Simulation summary

Mo$_2$SSe$_3$, two-dimensional (2D) nanosheet, isotropic in-plane strain of +1.6% by GGA-PBEsol (remark: doubtful) -> ionization energy 5.7 eV
LaOBiS$_2$, two-dimensional (2D) nanosheet, isotropic in-plane strain of +1% by HSE06@PBE -> ionization energy 5.6 eV
ZrSSe, sheet by GGA-PBE (remark: doubtful) -> ionization energy 5.8 eV
B$_2$PN, two-dimensional (2D) nanosheet, isotropic in-plane strain of +1.5% by AM05 -> ionization energy 5.1 eV
Sn$_2$GeSe$_6$, two-dimensional (2D) nanosheet, isotropic in-plane strain of +3% by GGA-PBEsol -> ionization energy 6.1 eV
HfS$_2$, two-dimensional (2D) nanosheet, +2% uniaxial strain along the shortest lattice vector by LDA -> ionization energy 6.6 eV
GeSb2Se4, sheet, -0.8% biaxial strain in its plane by rev-vdW-DF2 (remark: doubtful) -> ionization energy 5.0 eV
Ba$_2$SnGeS$_4$, two-dimensional (2D) nanosheet by LDA (remark: doubtful) -> ionization energy 3.1 eV
In6TeSSe4, sheet, +3.2% uniaxial strain in its plane, at right angles to a shortest lattice vector by GGA-PBEsol (remark: doubtful) -> ionization energy 5.6 eV
InGaTe$_2$, two-dimensional (2D) nanosheet by HSE06 -> ionization energy 5.8 eV
InSe, two-dimensional (2D) nanosheet by WC -> ionization energy 6.0 eV
Bi$_2$Sb$_2$SeTe$_5$, two-dimensional (2D) nanosheet by HSE06+D3(BJ) -> ionization energy 5.4 eV